Calculated properties

Ag₃BiTe₃ [R3̄] by derived from r2SCAN and from the RPA on the volume (on r2SCAN's orbitals) -> RPA contraction 3.3 %
PdSbTe [P2₁3] by derived from r2SCAN and from the RPA on the volume (on r2SCAN's orbitals) -> RPA contraction 2.1 %
LiAs [P2₁/c] by derived from r2SCAN and from the RPA on the volume (on r2SCAN's orbitals) -> RPA contraction 1.1 %
Li3SbSe4 [I-42m] by derived from r2SCAN and from the RPA on the volume (on r2SCAN's orbitals) -> RPA contraction 2.2 %
Li2PbGeS4 [I-42m] by derived from r2SCAN and from the RPA on the volume (on r2SCAN's orbitals) -> RPA contraction 2.5 %